{"formula": "(0001)-oriented β-Si3N4 with surface concentrations of 6.0 × 10¹⁴ NH2/cm² and 6.0 × 10¹⁴ NH/cm²", "case": "surface N atom (bonded to 2 H and Si, and to Zr of the adsorbate; 0.1 Å above the adsorbate-free surface's top heavy atom) beside the adsorbed product of the step N-Zr(NMe2)3* + NH3 → N-Zr(NH2)(NMe2)2* + HNMe2 (earlier: Zr(NMe2)4 binds at N-H and loses NMe2 as HNMe2), coverage 0.67 per nm²", "xc": "r2SCAN+rVV10", "remark": "the product may have lower forms", "shortest N–H bond length [angstrom]": 1.01, "distance from N to its farthest bonded H neighbor [angstrom]": 1.02, "bond length d(N-Si) [angstrom]": 1.76, "N–Zr(ads) bond length [angstrom]": 2.59}
{"formula": "SiF4(ads) on dehydrated amorphous SiO2, 1.4 free OH per 100 Å², strained Si exposed", "case": "coverage 0.69 per nm², intact", "xc": "rev-vdW-DF2//r2SCAN+rVV10", "remark": "the same calculation in r2SCAN+rVV10 missed its lab check; one small patch, and a learned potential made the glass; the surface is metastable, as it has a lower form; at best metastable, as a reacted form is lower in r2SCAN+rVV10", "E_ads (negative for stable adsorption) [eV]": -0.35}
{"formula": "aqueous half-reaction [CrO3(OH)]⁻ + 2 H2O + 3 H⁺ + 3 e⁻ ⇌ [Cr(OH)4(H2O)2]⁻", "xc": "r2SCAN-D4/SMD//B3LYP-D4 with 12 explicit outer waters", "remark": "the method's mean absolute error on like measurements is 0.30 V", "standard reduction potential vs. SHE [V]": 0.69}
{"formula": "rs-MgO (16-f.u. supercell, 5 Mg replaced with Be)", "case": "lowest arrangement found, stress-free", "xc": "DFT-PBEsol", "remark": "not checked against measurements; the rock-salt cell is probably only metastable", "E − [0.687 E(rs-MgO) + 0.313 E(wz-BeO)] [meV per formula unit]": 315.1}
{"formula": "hydroxylated m-ZrO2(-111) surface (4.5 bridging OH/nm²)", "case": "reaction [C4H9S]* + MoCl5 → Cl* + [C4H9S]MoCl4 at a full inhibitor layer of butanethiol (bound by BuSH + OH* → C4H9S* + H2O; 3.0 per nm²), less one molecule per cell,, 1.33 nm² cell", "xc": "rev-vdW-DF2//r2SCAN+rVV10", "remark": "not checked against measurements", "reaction energy from the separated reactants to the separated products [eV]": -0.33}
{"formula": "the reaction COOH* → CO* + OH* on Ir(211)", "xc": "optB88-vdW//rev-vdW-DF2", "remark": "the same calculation in rev-vdW-DF2 missed its lab check", "reaction barrier measured from the adsorbed reactant [eV]": 0.40}
{"formula": "3C-carborundum", "case": "W_Si, charge +2, no free-carrier scattering", "xc": "HSE06 (partly with r2SCAN force constants) + T-matrix and Boltzmann transport", "remark": "the same calculation in r2SCAN missed its lab check on dopants that give free carriers; the defect's scattering is probably a little low; rough, as it's largely extrapolated to long waves; from a small supercell, whose images affect the defect strongly", "lattice thermal conductivity at 300 K for a defect concentration of 1 × 10²¹ cm⁻³ [W/m-K]": 44.3}
{"formula": "reaction H2* → 2 H* on Si-terminated tetragonal MoSi2(112) precovered with 14.5 O per nm²", "case": "1.24 nm² cell", "xc": "harmonic transition-state theory on rev-vdW-DF2", "remark": "this method missed its lab check on clean surfaces' barriers; the layer has a lower arrangement that the search missed; the surface itself rearranges; may include a further rebuilding of the surface", "common logarithm of the reaction probability per surface collision from the gas phase at 300 °C, layer blocking not included": -10.6}
{"formula": "low-density amorphous structure of InGaZnO4 at 5.24 grams per cubic centimetre", "case": "O atom (bonded to 1 In and 3 Zn; to 2 In and 2 Zn without the defect; 2.57 Å from the defect) at an O vacancy (charge 0; the missing O was bonded to 1 Ga and 2 Zn; nearest metals Ga at 1.4 Å, Zn at 1.6 Å, Zn at 2.4 Å, Zn at 3.2 Å and In at 3.5 Å)", "xc": "LAK on r2SCAN geometries", "remark": "such values missed their lab check; a learned potential made the glass; the sign means little, as η is near 1", "electric quadrupole coupling constant C_Q of the O-17 nucleus [MHz]": 2.82}
{"formula": "GaAs (110) surface, bare before adsorption, with 4.4 × 10¹⁴ Cl atoms/cm² adsorbed", "case": "reaction 1/2 Cl2(g) → Cl(surface), 1.35 nm² cell", "xc": "HSE06//r2SCAN+rVV10", "remark": "r2SCAN+rVV10 missed its lab check on metals; a rebuilt layer, which a real surface needn't reach", "integral reaction energy at this coverage, averaged from zero coverage [eV]": -1.70, "interval-averaged reaction energy (coverage from 3.0/nm² to the current coverage) [eV]": -1.91}
{"formula": "gas-phase dissociative ionization e⁻ + FeCp(CO)2 → Fe(CO)2⁺ + Cp + 2 e⁻", "xc": "ωB97M-V//ωB97X-D3(BJ)", "remark": "not checked against measurements", "thermochemical threshold E_th(0 K) [eV]": 10.11}
{"formula": "amorphous TiO2 with 4.1 OH per nm²", "case": "reaction [C6H5N]H* + Ru(EtCp)2 → [C6H5N]Ru(EtCp)* + EtCpH (Ru(EtCp)2 = bis(ethylcyclopentadienyl)ruthenium) at a full inhibitor layer of aniline (bound by aniline + OH* → C6H6N* + H2O; 2.7 per nm²), 1.46 nm² cell", "xc": "optB88-vdW//r2SCAN+rVV10", "remark": "not checked against measurements; one patch of a glass that a learned potential made; the separated products may be too high", "reaction energy from the separated reactants to the separated products [eV]": 1.02}
{"formula": "initially bare Mo(110), then modified (added H: 4.8 per nm²)", "case": "recoil ejection of H from the surface, kick along the outward normal to the H atom, which has 3 H-Mo bonds to the surface and is outermost, 0.84 nm² cell at 0 K, one trajectory after a recoil of 3.246 eV", "xc": "r2SCAN molecular dynamics", "site-projected magnetic moment of the H (atomic spheres) at 2.22 fs [μ_B]": 0.00, "site-projected magnetic moment of the H (atomic spheres) at 4.79 fs [μ_B]": 0.00, "site-projected magnetic moment of the H (atomic spheres) at 7.56 fs [μ_B]": 0.00, "site-projected magnetic moment of the H (atomic spheres) at 12.47 fs [μ_B]": 0.31, "site-projected magnetic moment of the H (atomic spheres) at 19.79 fs [μ_B]": 0.36}
{"formula": "adsorbed Si2 on Al-terminated Al3Ti(110)", "xc": "rev-vdW-DF2", "remark": "this method missed its lab check", "energy of formation from SiH4(g) and H2(g) [eV]": -0.35}
{"formula": "the gas-phase dissociative ionization e⁻ + GeH2(OH2) → GeH(OH2)⁺ + H + 2 e⁻", "xc": "PBE0-D3(BJ)//ωB97X-D3(BJ)", "remark": "not checked against measurements", "thermochemical threshold E_th(0 K) [eV]": 9.38}
{"formula": "bixbyite In2O3", "sg": "Ia-3", "case": "Ta on In's site, C2-symmetric In site, charge +2, no free-carrier scattering, 1e20 defects/cm³", "xc": "r2SCAN + T-matrix and Boltzmann transport", "remark": "this method missed its lab check on dopants that give free carriers; the defect's scattering is probably a little low", "lattice thermal conductivity κ_L at 300 K including only the force-constant perturbation of the defect [W/m-K]": 12.5}
{"formula": "RuSb", "sg": "Pnma", "xc": "PBEsol + Boltzmann transport", "remark": "the same calculation in r2SCAN missed its lab check; the mean free path is too short for Boltzmann transport to be reliable", "a-axis phonon-limited resistivity at 673 K [uOhm cm]": 229, "phonon-limited electrical resistivity along b at 673 K [uOhm cm]": 71.3, "c-axis phonon-limited resistivity at 673 K [uOhm cm]": 159, "ρ_ph,avg at 673 K (average over directions) [uOhm cm]": 122}
{"formula": "rhombohedral aluminium trifluoride", "case": "C_i", "xc": "DFT-r2SCAN", "remark": "the spin is unsure; a lower state may be missing", "m_loc(C), q = -1, PAW-sphere projection [μ_B]": 0.43}
{"formula": "polar o-HfO2 with 3.12% of the cations replaced by Mg and 1.56% of the O sites left vacant as compensation", "case": "(111) film at 0% biaxial strain, one quasi-random Hf31MgO63 cell", "xc": "r2SCAN+rVV10", "remark": "not checked against measurements", "calculated band gap (counting any defect levels) [eV]": 4.19}
{"formula": "pre-reactive complex for the protonolysis reaction TaCl5 + HCOOH → Ta(HCOO)Cl4 + HCl in the gas phase", "case": "singlet", "xc": "ωB97M-V//ωB97X-D3(BJ)", "remark": "not checked against measurements", "relative enthalpy at 298 K (vs. separated reactants) [kJ/mol]": -87.5}
{"formula": "elemental silicon", "sg": "Fd-3m", "case": "H interstitial at the 30° Shockley partial dislocation, Burgers vector 1/6⟨112⟩, line along ⟨110⟩, glide plane (111), core structure: glide set, with its core atoms paired along the line, one defect per 15.4 Å of line", "xc": "DFT-r2SCAN", "remark": "this method missed its lab check", "segregation energy to the dislocation with E_F at VBM + 0.14 eV, sign chosen so that positive means attraction [eV]": 0.64, "segregation energy to the dislocation with E_F at VBM + 0.73 eV, sign chosen so that positive means attraction [eV]": 0.68}
{"formula": "the gas-phase reaction ZnCl2(AsH3) → ZnCl2 + AsH3", "xc": "r2SCAN-D4//PBE0-D3(BJ)", "remark": "not checked against measurements", "BDE at 298 K [kJ/mol]": 30.8}
{"formula": "2×1-reconstructed clean Si(001)", "case": "reaction P (adatom) + Si (top layer) → P (top layer) + Si (adatom) (an adatom's exchange into the top layer), 2.36 nm² cell", "xc": "r2SCAN+rVV10", "remark": "a bare dimer is flat rather than buckled in some state; the path was followed in a higher electronic state", "zero-point energy correction to the reaction energy [eV]": -0.01}
{"formula": "(100) TB in monoclinic HfO2", "xc": "DFT-r2SCAN", "remark": "not checked against measurements", "interfacial energy of the grain boundary [J/m2]": 0.073, "BFV (boundary free volume per unit area) [angstrom]": 0.02}
{"formula": "CH2C(O)O* → CH2CO* + O* on Pt(111)", "xc": "rev-vdW-DF2", "remark": "this method missed its lab check", "reaction barrier measured from the adsorbed reactant [eV]": 0.94}
{"formula": "Li + S system (two neutral atoms in free space)", "case": "lowest electronic state found, the interaction energy over the bare nuclei's repulsion", "xc": "scalar-relativistic r2SCAN", "remark": "not checked against measurements", "screening function at r = 0.05 Å": 0.713, "screening function at r = 0.07 Å": 0.639, "screening function at r = 0.1 Å": 0.545, "screening function at r = 0.125 Å": 0.480, "screening function at r = 0.15 Å": 0.426, "screening function at r = 0.2 Å": 0.347}
{"formula": "an isolated pair of neutral Ar and Ta atoms", "case": "lowest electronic state found, head-on collision, by centre-of-mass energy", "xc": "scalar-relativistic Hartree-Fock", "remark": "not checked against measurements; lacks spin-orbit coupling, which matters here", "apsis of the collision at 1 eV [angstrom]": 2.418, "apsis of the collision at 3 eV [angstrom]": 2.062, "apsis of the collision at 10 eV [angstrom]": 1.728, "apsis of the collision at 30 eV [angstrom]": 1.421, "apsis of the collision at 100 eV [angstrom]": 1.099}
{"formula": "SiCl3CH2CHCH2 adsorbed on Si-terminated NiSi2(111)", "xc": "detailed balance with unit sticking on rev-vdW-DF2", "remark": "this method missed its lab check on binding energies", "log10(k_des/s⁻¹) at 200 °C": 7.4, "log10(k_des/s⁻¹) at 300 °C": 9.4, "log10(k_des/s⁻¹) at 400 °C": 10.8}
{"formula": "Cl + Cl system (two neutral atoms in free space)", "case": "lowest electronic state found, relative to the separate atoms", "xc": "scalar-relativistic ωB97M-V", "remark": "not checked against measurements", "energy relative to the separated atoms at R = 1.6 Å [eV]": 0.515, "energy relative to the separated atoms at R = 1.8 Å [eV]": -2.094, "energy relative to the separated atoms at R = 2 Å [eV]": -2.612}
{"formula": "GeCl(NH2)2⁺ formation via neutral loss of NH2 from GeCl(NH2)3⁺ in the gas phase", "xc": "ωB97M-V//ωB97X-D3(BJ)", "remark": "not checked against measurements", "D(0 K) [eV]": 1.47}
{"formula": "oxygen vacancy in 1:2:1 amorphous In-Ga-Zn oxide (In:Ga:Zn cation ratio)", "xc": "r2SCAN + transition-state theory", "remark": "a learned potential made the glass; not checked against measurements", "standard deviation over samples of the activation energy of the defect's diffusivity at charge +2, 100 to 400 °C [eV]": 0.23}
{"formula": "gaseous AsOBr2", "case": "name: dibromooxoarsenic", "xc": "ωB97X-D3(BJ)", "zero-point energy E_ZP [eV]": 0.124}